BaCa2Al2Ge2 [Immm] | r2SCAN | electric field gradient (EFG) V_zz at germanium nuclei: -2.21 ×10²¹ V/m² | (V_xx − V_yy)/V_zz at the Ge site: 0.73 | magnitude of the Ge quadrupole coupling constant: 10.5 MHz | highest Ge NQR frequency: 1.67 MHz
CrWO4 [Cmmm] | r2SCAN+U shifted to the HSE06 gap | computed excess of the optical onset over the energy gap: 1.28 eV | direct absorption edge (α = 10 μm⁻¹): 2.72 eV | direct-transition absorption coefficient α(589 nm): 2.1 per μm | ideal solar conversion efficiency of a 0.5 micron thick PV cell without phonon-assisted absorption: 6.6 %